Simulation summary

Formula	Space group	System	Functional	Remark	Result
Li2CaAg2As2	R-3m	-	HISS	doubtful	calculated direct band gap 0.845 eV
potassium tin tribromide	#63	(100) surface plane, thickness t = 8.6 Å	DFT-HSE06	doubtful: it includes the strain energy of another functional's geometry	surface energy γ 0.12 J/m2
InAl3PAs3	#156	-	N12	-	calculated direct band gap 1.112 eV
VWMoGe6	Fmm2	-	DFT-PBEsol	-	DOS near EF (about ±0.2 eV) 0.386 states/eV per atom
post-perovskite magnesium metagermanate	#63	Sr-for-Mg substitution, sublattice concentration 1/6	SevenNet-0 (machine-learned potential)	-	energy of substitution 0.63 eV
WPt3	#59	(100) surface plane, thickness t = 9.1 Å	DFT-PBEsol	-	WF 5.43 eV
Sr2Ag2In	#15	(100) surface plane, thickness t = 10.3 Å	DFT (LDA)	-	WF 2.78 eV
TiV2Ru	#216	neutral vanadium antisite on the Ru site, simulation box of 32 atoms	DFT-PBEsol	-	DOS near EF (about ±0.4 eV) 1.202 states/eV per atom
Sc2MnGe2	#127	(100) surface plane, thickness t = 6.5 Å	DFT-PBEsol	not the ground state	DOS near EF (about ±0.2 eV) 0.920 states/eV per atom; largest local spin magnetic moment μ_spin 3.380 μB
Ni5Sn	#155	Co-for-Ni substitution (next to 9 Ni and 3 Sn), sublattice concentration 1/20	DFT-r2SCAN	-	DOS near EF (about ±0.4 eV) 1.109 states/eV per atom; spin polarisation in the vicinity of the Fermi level -48.83 %; total spin magnetic moment of the cell 7.959 μB; largest local spin magnetic moment μ_spin 1.684 μB
Rb2Co2NiS4	#69	-	DFT-HSE06	-	magnetic moment 0.22 μ_B/atom
WMo3S6Te2	#6	neutral interstitial H atom, 24 atoms per supercell, pure elements as reference	DFT (LDA)	doubtful: it includes the strain energy of another functional's geometry	defect formation energy 0.75 eV
CoTeI	Pmmn	sheet, 1 layer	DFT (LDA)	-	formation enthalpy -0.23 eV atom⁻¹
LaCrS3	#62	(001) surface plane, thickness t = 6.5 Å	DFT-r2SCAN	-	electron affinity 3.69 eV
Co4AgSe8	#216	-	DFT-PBEsol	-	volume 19.0 Å^3/atom
Al4InGaP4As2	#8	-	DFT-r2SCAN	-	volume 22.0 Å^3/atom